Computed values

DFT-PBEsol gives BeZn2Te3 (P3m1) (at 1 GPa) a lowest Γ-point phonon frequency excluding acoustic modes (imaginary reported as negative) of 35.52 cm-1, a mean clamped-ion dielectric constant of 8.464, an isotropically averaged refractive index n(λ → ∞) of 2.909 and a linear birefringence (e-ray index minus o-ray index) of 0.018.

DFT-PBEsol predicts that Pd$_2$La$_2$GeAs (P$\bar{6}$m2, No. 187) has a lowest Γ-point phonon frequency excluding acoustic modes (imaginary reported as negative) of 18.48 cm-1, a 300 K lattice-scattering resistivity in the basal plane of 66.24 micro-ohm cm, a phonon-limited resistivity along the c axis at 300 K of 236.2 micro-ohm cm, an electron-phonon coupling constant λ of 0.689 and an average distance an electron travels between collisions at 300 K of 3.163 nm.